Calculated properties

With PET-MAD-S 1.6 (machine-learned potential), we obtain for SnSiGe2 [I-42d] (-3% biaxial (001) strain at constant perpendicular cell length) a lowest zone-center optical phonon frequency (negative if imaginary) of 65.52 cm-1. Calculations on intermetallic Fe6CoPd5 [P4/mmm] with EAM (force field) yield a lowest zone-center optical phonon frequency (negative if imaginary) of 82.05 cm-1. Calculations on intermetallic AgZr2 [I4/mmm] with PET-OMat-S (machine-learned potential) yield a lowest zone-center optical phonon frequency (negative if imaginary) of 111.0 cm-1. Calculations on zirconium germanate [Cmmm] with rigid-ion Morse (force field) yield a lowest zone-center optical phonon frequency (negative if imaginary) of 137.4 cm-1. Calculations on Ga2NP [P-4m2] (-3.6% strain along [100], no Poisson relaxation) with PET-MAD-S 1.6 (machine-learned potential) yield a lowest zone-center optical phonon frequency (negative if imaginary) of 134.7 cm-1. With MACE-MPA-0 (machine-learned potential), we obtain for Mg3Ni3As4 (magnesium nickel arsenide) [P-43m] a lowest zone-center optical phonon frequency (negative if imaginary) of 70.40 cm-1. Calculations on HfSnS4 (hafnium tin sulfide) [Imma] with PET-OMAD-S (machine-learned potential) yield a lowest zone-center optical phonon frequency (negative if imaginary) of 42.31 cm-1. Calculations on fluorite-type cobalt disilicide (pressure: 3 GPa) with SCAN yield a lowest zone-center optical phonon frequency (negative if imaginary) of 336.3 cm-1. Calculations on rock-salt SiC [Fm-3m] (+2.4% uniaxial strain along [111]) with PET-OMat-S (machine-learned potential) yield a lowest zone-center optical phonon frequency (negative if imaginary) of 347.2 cm-1. With MACE-MPA-0 (machine-learned potential), we obtain for CoAgSi2 (cobalt silver silicide) [Pmn21] a lowest zone-center optical phonon frequency (negative if imaginary) of 80.68 cm-1. Calculations on Li2BiNbO6 (lithium bismuth niobium oxide) [R3] with PET-OMAD-S (machine-learned potential) yield a lowest zone-center optical phonon frequency (negative if imaginary) of 134.1 cm-1. Calculations on TiZr2NbSi4 [Pmmm] with PET-OMAD-S (machine-learned potential) yield a lowest zone-center optical phonon frequency (negative if imaginary) of -60.23 cm-1. Calculations on MgZn3O4 (magnesium zinc oxide) [Pmm2] with PBE yield a lowest zone-center optical phonon frequency (negative if imaginary) of 94.91 cm-1. With MACE-MPA-0 (machine-learned potential), we obtain for Pb2ZrNbO6 (lead zirconium niobium oxide) [I4mm] a lowest zone-center optical phonon frequency (negative if imaginary) of 26.72 cm-1. Calculations on MgZnO2 (magnesium zinc oxide) [P-4m2] (shear strain of +4.5% between the [100] and [001] directions) with PBE yield a lowest zone-center optical phonon frequency (negative if imaginary) of 180.3 cm-1 and a mean electronic dielectric constant ε∞ of 3.784. Calculations on CoPt2NiSi4 (cobalt platinum nickel silicide) [Pm] with MACE-MPA-0 (machine-learned potential) yield a lowest zone-center optical phonon frequency (negative if imaginary) of 67.83 cm-1. With PET-OMAD-S (machine-learned potential), we obtain for Ga2PSb [P-4m2] (at the lattice parameters of Ga2AsSb) a lowest zone-center optical phonon frequency (negative if imaginary) of 77.12 cm-1. Calculations on intermetallic FeCo2Pd [C2/m] with EAM (force field) yield a lowest zone-center optical phonon frequency (negative if imaginary) of 26.09 cm-1. Calculations on t-hafnium dioxide with PET-OMat-S (machine-learned potential) yield a lowest zone-center optical phonon frequency (negative if imaginary) of 54.53 cm-1. Calculations on L10 NiFe [P4/mmm] (-4.5% biaxial strain in the (001) plane) with PET-OMat-S (machine-learned potential) yield a lowest zone-center optical phonon frequency (negative if imaginary) of 233.2 cm-1. With rev-vdW-DF2, we obtain for SnHfO4 (tin hafnium oxide) [Cmmm] a lowest zone-center optical phonon frequency (negative if imaginary) of 114.1 cm-1. With PET-MAD-S 1.6 (machine-learned potential), we obtain for In2Ga3AlSb6 [P3m1] a lowest zone-center optical phonon frequency (negative if imaginary) of 24.94 cm-1. With MACE-MPA-0+D3(BJ) (machine-learned potential), we obtain for CdZn2Sc2O6 (cadmium zinc scandium oxide) [R3m] a lowest zone-center optical phonon frequency (negative if imaginary) of 39.44 cm-1. With rev-vdW-DF2, we obtain for 1T-hafnium diselenide a lowest zone-center optical phonon frequency (negative if imaginary) of 94.98 cm-1. Calculations on a nanosheet of niobium diselenide (biaxially strained in plane by +1.5%) with LDA yield a lowest zone-center optical phonon frequency (negative if imaginary) of 129.0 cm-1. Calculations on SrCaTi2O6 (strontium calcium titanium oxide) [I-42m] with PBEsol yield a lowest zone-center optical phonon frequency (negative if imaginary) of -87.80 cm-1. With PET-OMat-S (machine-learned potential), we obtain for GaAlN2 (gallium aluminum nitride) [P3m1] (+2% biaxial (0001) strain at constant perpendicular cell length) a lowest zone-center optical phonon frequency (negative if imaginary) of 187.1 cm-1. With PET-OMat-S (machine-learned potential), we obtain for Hf3VB4 [Pm] a lowest zone-center optical phonon frequency (negative if imaginary) of 135.3 cm-1. Calculations on tantalum diselenide [P63/mmc] (+1.5% biaxial (0001) strain at constant perpendicular cell length) with PBE+D3(BJ) yield a lowest zone-center optical phonon frequency (negative if imaginary) of 17.75 cm-1. With PET-OMAD-S (machine-learned potential), we obtain for Al3B3N4As2 [Cm] a lowest zone-center optical phonon frequency (negative if imaginary) of -74.89 cm-1. Calculations on CuLi2Sb (copper lithium antimonide) [Fm-3m] (at the lattice parameters of NaLi2Sb) with PBEsol yield a lowest zone-center optical phonon frequency (negative if imaginary) of -62.60 cm-1. Calculations on SnGeO4 [Cmmm] (shear strain of +1.5% between the [100] and [001] directions) with rigid-ion Morse (force field) yield a lowest zone-center optical phonon frequency (negative if imaginary) of 166.3 cm-1.